Task: estimate the ωB97M-V/C-PCM//B3LYP-D4 result for HF2⁻-mediated Si–N bond scission in the SiCN model cluster Si(NH2)3-NHSi(CH3)3 in water (1 M etchant, 3 more waters treated explicitly, associative channel) (remark: this method missed its lab check; the change with temperature is unreliable; probably overstates the barrier, as another protonated group would leave first; ωB97M-V's Si-N barriers are far below those from measured etch rates).
Answer: log10 of the Eyring rate per bond in s⁻¹ (80 °C, 1 mol/L of etchant) 3.2

Q: What does r2SCAN on r2SCAN+rVV10 geometries give for an O atom (in CH3O3S; bonded to S, and to Si of the surface) of reacted MeSO3H (split into CH3O3S (on Si) and H (on N)) on amorphous Si3N4 with 4.3 NH2 and 4.3 NH per nm² (coverage 0.86 per nm²) (remark: one small patch, and a learned potential made the glass; the surface is metastable, as it has a lower form; other products may be lower)?
A: The Bader charge of O (ground state) is -1.47 e, the Bader charge of O (with the core hole, counting its charge) is -0.86 e and the adsorbate's gain of Bader electrons with the core hole (which overstates the charge transfer) is 0.14.

Q: What does B2GP-PLYP-D3(BJ)//ωB97X-D3(BJ) give for the gas-phase dissociative ionization e⁻ + As(OMe) → As⁺ + OCH3 + 2 e⁻ (remark: not checked against measurements; an atom's spin-orbit lowering may be too small)?
A: The thermochemical threshold energy at 0 K is 12.41 eV.

Q: What does rev-vdW-DF2 give for SiI2CH3(a) → SiICH3(a) + I(a) on the Mo(110) facet (remark: the saddle is mainly another motion than the bond's breaking; a reactant or product has no intact minimum; further bonds break past the saddle)?
A: The Si-I distance in the transition state (breaking bond) is 2.88 Å, the magnitude of the transition state's imaginary frequency (rigid slab) is 20 cm-1, the net Bader charge on the adsorbate in the transition state is -0.53 e and the zero-point correction to the forward barrier is -0.01 eV.

Task: estimate the r2SCAN+rVV10//rev-vdW-DF2 result for adsorbed W(c-CCHCHCHCHCH)(C6H6) on W(110) (remark: the same calculation in rev-vdW-DF2 missed its lab check).
Answer: formation energy (against W(s), CH4(g) and H2(g)) 10.64 eV

Task: estimate the PBEsol result for polar orthorhombic ZrO2 whose cation sites are 6.25% Gd and 3.12% Si, with 1.56% of the O sites vacant to compensate (zero stress, one Zr29Gd2SiO63 SQS supercell, coherent switching path through the t-phase) (remark: not checked against measurements).
Answer: switching barrier 33.8 meV per formula unit, energy of the reversed state relative to the start, with the dopants left in place 30.2 meV per formula unit and spontaneous polarization (half the charge switched along c) 43.0 μC/cm²

Q: What does LDA give for monoclinic ZrO2, space group P21/c, with Ga on 6.25% and Nb on 6.25% of cation sites (stress-free, Zr28Ga2Nb2O64 SQS supercell, one configuration) (remark: not checked against measurements)?
A: The calculated band gap (counting any defect levels) is 3.11 eV.

Task: estimate the ωB97M-V/C-PCM//B3LYP-D4 with no outer waters and a literature proton hydration energy result for the 1e⁻ reduction of aqueous [Ru(OH)3(H2O)3]⁺ (remark: the same calculation in ωB97M-V/SMD missed its lab check).
Answer: standard reduction potential vs SHE 0.77 V

Q: What does rev-vdW-DF2 give for Ru_n (n = 5) on bare rutile-phase TiO2(110) (most stable structure located, not reacted with the substrate) (remark: the same calculation in r2SCAN+rVV10 missed its lab check; depends on the slab's thickness)?
A: The binding energy per atom against isolated adatoms (positive if bound) is 2.00 eV, the energy to detach one atom as an isolated adatom is 2.88 eV, the energy per atom relative to the bulk metal is 2.41 eV, the binding energy per atom against free atoms (positive if bound) is 4.75 eV and the energy to split into adsorbed clusters of 3 and 2 atoms is 3.05 eV.

Q: What does r2SCAN give for an O atom (bonded to 1 In and 3 Zn; 3.40 Å from the defect) at an O vacancy holding one H (charge +1; as H on metal; the missing O was bonded to 3 In and 1 Zn; nearest metals Zn at 2.0 Å, In at 2.1 Å, In at 2.2 Å, In at 2.7 Å and Zn at 2.8 Å) in amorphous In-Zn oxide (In:Zn = 1:3) (remark: such values missed their lab check; a learned potential made the glass; the sign means little, as η is near 1)?
A: The quadrupole coupling C_Q of ¹⁷O is 2.10 MHz and the field-gradient asymmetry η is 0.93.

Task: estimate the RPA@PBEsol//r2SCAN+rVV10 result for HNMe2 adsorbed on bare Si(100), with buckled dimers (p(2×2)) (molecularly adsorbed at 0.85 per nm²) (remark: the same calculation in CCSD(T)-corrected RPA+rSE missed its lab check).
Answer: adsorption energy (negative if bound) -1.86 eV

Q: What does ωB97X-D3(BJ) give for gaseous PtMe2(cod)⁻ (doublet, anion of: (1,5-cyclooctadiene)dimethylplatinum) (remark: more diffuse functions might bind the anion more; the ion is at best metastable)?
A: The zero-point energy is 6.874 eV.

Task: estimate the ωB97X-D3(BJ) result for gaseous Ru(allyl)I(CO)2⁺ (doublet, cation of: (allyl)dicarbonyliodoruthenium).
Answer: zero-point energy 2.451 eV

Task: estimate the HSE06 ΔSCF on r2SCAN+rVV10 geometries result for a surface Ga atom (bonded to 3 O, and to Cl of the adsorbate; 0.1 Å above the adsorbate-free surface's top heavy atom; one of 2 alike) beside the adsorbed product of the step HfCl4 → HfCl3* + Cl* on bare β-Ga2O3(010) (coverage 0.73 per nm²) (remark: its lab check passed, but had no case like this; the surface is metastable, as it has a lower form; its calibration, in a metal, may not carry over; the product may have lower forms).
Answer: core-level Ga 2p3/2 binding energy (from the vacuum level of the adsorbate-free surface, calibrated to one measured line) 1123.37 eV

Task: estimate the r2SCAN result for an O atom (neighbours Ga at 1.80 Å (which has 4 O), In at 2.04 Å (5 O), In at 2.29 Å (6 O); 2.56 Å from the defect) at an O vacancy holding one H (charge -1; as H on metal; the missing O was bonded to 3 In; nearest metals In at 1.7 Å, In at 2.1 Å, In at 2.3 Å, Ga at 3.0 Å and Zn at 3.1 Å) in In-Ga-Zn oxide (amorphous, 4:2:3 metal atomic ratio) (remark: not checked against measurements; a learned potential made the glass; it may ionize in a larger cell; metals trap two of the electrons, and in HSE06 such forms are almost never as stable as charge +1; without the cell's charged background, about 0.2 eV higher per unit of positive charge; with the core hole its sign may differ).
Answer: initial-state O 1s binding-energy shift (relative to its element's mean in the defect-free film) -0.27 eV and initial-state O 1s binding-energy shift (relative to the same atom without the defect) -0.63 eV

Task: estimate the ωB97X-D3(BJ) result for the reactant complex for gas-phase oxidative addition of NH3 to Ru(C6H6) to give RuH(C6H6)(NH2) (triplet electronic state).
Answer: N-H distance (bond that the reaction breaks) 1.01 Å, N-H Mayer bond order (bond that the reaction breaks) 0.98, Ru-N distance (bond that the reaction forms) 2.23 Å, Ru-N Mayer bond order (bond that the reaction forms) 0.31, Ru-H distance (bond that the reaction forms) 2.76 Å and Ru-H Mayer bond order (bond that the reaction forms) 0.00

Task: estimate the optB88-vdW//rev-vdW-DF2 result for NbBr5 (space group Pnma) (remark: on a k-mesh that can miss the band edges).
Answer: calculated band gap 1.44 eV
Experiment gives NbBr5 (phase not stated) a band gap of 2.0 eV.

Task: estimate the r2SCAN+rVV10 result for the etch step (*O)2SiF2 + PF3(g) → (*O)SiF3 + *OPF2 (PF3 breaking the Si-O back bond) on α-quartz SiO2(0001) with 9.7 geminal silanols per nm² (1.44 nm² cell).
Answer: length of the new Si-F bond in the product 1.57 Å and length of the new O-P bond in the product 1.60 Å

Q: What does PBE0-D3(BJ)//ωB97X-D3(BJ) give for gaseous MoCl3(NCMe)2⁺ (triplet, cation of: bis(acetonitrile)trichloromolybdenum) (remark: the singlet is spin-contaminated, so the true gap is probably about twice this)?
A: The electronic energy of the singlet relative to the triplet is 0.34 eV.

Q: What does r2SCAN ΔSCF give for a hydroxyl's O at interstitial H (charge -1; with two electrons trapped on metals) in amorphous InGaZnO4 of low density (5.53 g/cm³) (remark: a learned potential made the glass; without the cell's charged background, about 0.2 eV higher per unit of positive charge; some sites may ionize in a larger cell; some sites aren't minima in HSE06; most sites include a lasting rearrangement of the glass; most sites are probably less stable than at charge +1)?
A: The core-level O 1s binding-energy shift (relative to its element's mean in the defect-free film, mean over 32 sites) is 1.03 eV, the core-level O 1s binding-energy shift (relative to its element's mean in the defect-free film, lowest of 32 sites) is -0.04 eV, the core-level O 1s binding-energy shift (relative to its element's mean in the defect-free film, highest of 32 sites) is 2.42 eV, the core-level O 1s binding-energy shift (relative to its element's mean in the defect-free film, mean over the 5 sites where it's bonded to 1 Ga and 1 Zn) is 1.35 eV, the core-level O 1s binding-energy shift (relative to its element's mean in the defect-free film, mean over the 3 sites where it's bonded to 2 In) is 0.47 eV and the core-level O 1s binding-energy shift (relative to its element's mean in the defect-free film, mean over the 3 sites where it's bonded to 3 In) is 0.62 eV.

Q: What does transition-state theory on r2SCAN+rVV10 give for WOCl4 adsorbed on amorphous Al2O3 with 7.2 OH per nm² (1.11 nm² cell, gas at 10 Pa) (remark: not checked against measurements; includes a surface proton's move; one patch of a glass that a learned potential made; the slab has a lower form)?
A: The log10 of the equilibrium fractional coverage by the intact molecule, ignoring reactions (250 °C) is 0.0.

Q: What does LAK + Boltzmann transport with a constant mean free path give for GaPtCa (space group Pnma) (r2SCAN-optimized geometry with lattice parameters b < a < c) (remark: the same calculation in r2SCAN missed its lab check; the mean Hall coefficient's sign depends on the scattering that is assumed; so anisotropic that a polycrystal's value can lie far from the mean)?
A: The ordinary weak-field Hall coefficient at 295 K (negative if electron-like) (field along a) is 1.14 ×10⁻¹⁰ m³/C, the ordinary weak-field Hall coefficient at 295 K (negative if electron-like) (field along b) is -2.45 ×10⁻¹⁰ m³/C, the ordinary weak-field Hall coefficient at 295 K (negative if electron-like) (field along c) is 0.846 ×10⁻¹⁰ m³/C and the ordinary weak-field Hall coefficient at 295 K (negative if electron-like) (averaged over directions) is -0.155 ×10⁻¹⁰ m³/C.

Task: estimate the ωB97X-D3(BJ) result for the gas-phase oxidative addition Ir(Me-amd)(CO)2 + HCl → IrH(Me-amd)Cl(CO)2 (Me-amd: N,N'-dimethylacetamidinate) (remark: the path may end in a higher isomer of the product).
Answer: Cl-H distance (broken bond, in the product) 4.02 Å, Cl-H Mayer bond order (broken bond, in the product) 0.10, Ir-Cl distance (new bond in the product) 2.45 Å, Ir-Cl Mayer bond order (new bond in the product) 0.60, Ir-H distance (new bond in the product) 1.58 Å and Ir-H Mayer bond order (new bond in the product) 0.80

Task: estimate the optB88-vdW//rev-vdW-DF2 result for Cl atom transfer from adsorbed WO2Cl to the Si-terminated (112) surface of tetragonal WSi2, leaving WO2* (remark: the same calculation in rev-vdW-DF2 missed its lab check; the saddle has no imaginary mode on a rigid slab; the surface itself rearranges).
Answer: activation barrier from the adsorbed reactant 0.27 eV

Task: estimate the r2SCAN + Landauer transport result for an interstitial O atom at the asymmetrical (3 -4 0)/(2 -11 10) boundary of a Σ75 (52.2°) bicrystal of CsCl-type RuAl (site ranked 3 of 127 by stability with a machine-learned interatomic potential (1 = most stable), 0.75 solute atoms/nm²) (remark: this method missed its lab check on pure metals' clean boundaries).
Answer: specific resistance added to the clean boundary's 0.114 fΩ m², specific resistance 1.45 fΩ m², mean electron reflection probability (incident from the (3 -4 0) grain) 66.4 %, mean electron reflection probability (incident from the (2 -11 10) grain) 66.5 % and Landauer conductance per area 0.4568 ×10¹⁵ S/m²

Q: What does HSE06 ΔSCF give for an O atom (bonded to 2 Si at 1.62 Å with an angle of 149°; 1.6 Å from the defect's centre; 1.8 Å into the amorphous SiO2 from the interface) at a Si dangling bond (backed by two O and one Si) (charge 0; spin moment 1 μB; 1.4 Å into the amorphous SiO2 from the interface) in a stack of SiO2/Si(110) (remark: atoms' shifts narrowly missed their lab check; one small model of the interface; the mean of any spin-split line)?
A: The core-level O 1s binding-energy shift (relative to the same atom without the defect) is -0.09 eV.

Task: estimate the rev-vdW-DF2 result for decomposition of adsorbed Al(CH3)Cl2 to adsorbed AlCl2 and adsorbed CH3 on Al/Ni-terminated NiAl(110).
Answer: Al-C distance in the transition state (breaking bond) 2.90 Å, magnitude of the transition state's imaginary frequency (rigid slab) 92 cm-1, net Bader charge on the adsorbate in the transition state -0.29 e and zero-point correction to the forward barrier -0.02 eV

Task: estimate the ωB97M-V/SMD//B3LYP-D4 result for the cleavage of the Si–O bond by H3PO4 in water for the SiF3-OSi(OH)F2 cluster model of SiO2 (plus 3 explicit H2O, etchant conc. 1 M, proceeding associatively on a path other than the lowest found) (remark: this method missed its lab check; the vibrations don't confirm a saddle).
Answer: Gibbs energy barrier at 25 °C (largest rise from the reactants or any minimum reached first) 59.0 kJ/mol

Q: What does scalar-relativistic r2SCAN give for an isolated neutral H–Bi atom pair (pair potential normalized to the Coulomb repulsion of the bare nuclei, lowest electronic state obtained) (remark: not checked against measurements)?
A: The screening function (0.3 Å apart) is 0.143, the screening function (0.35 Å apart) is 0.116, the screening function (0.4 Å apart) is 0.0942 and the screening function (0.45 Å apart) is 0.0771.

Q: What does harmonic transition-state theory on optB88-vdW//rev-vdW-DF2 give for PF2O(a) → PF2(a) + O(a) on the Ir(111) facet (remark: the same calculation in rev-vdW-DF2 missed its lab check on barriers)?
A: The log10 of the forward rate constant in s⁻¹ (200 °C) is -6.7, the log10 of the forward rate constant in s⁻¹ (300 °C) is -3.2, the log10 of the forward rate constant in s⁻¹ (400 °C) is -0.8 and the log10 of the backward rate constant in s⁻¹ (300 °C, per site at unit coverages) is 1.2.

Task: estimate the DD-PBE0 result for substitutional N at the O site in a-InGaZnO with In:Ga:Zn = 2:3:1 (replacing O that had bonds to Ga (1.91 Å), Zn (1.95 and 1.98 Å) and In (2.20 Å), n-type limit (EF at CBM), ½N2 and ½O2 reservoirs) (remark: a learned potential made the glass; not checked against measurements, and a related check on crystals missed; a single hole may be bound too weakly; one site in one model).
Answer: formation energy (charge 0) 4.83 eV

Task: estimate the rev-vdW-DF2 result for an ordered monolayer of the carboxylic acid C9H18O2 (R-COOH → RCOO* + ½ H2, R = octyl) on bare Cu(111) (5.21 molecules per nm², 2 per cell) (remark: this kind of calculation missed its lab check; such changes were mostly too negative).
Answer: change in work function on coating -1.06 eV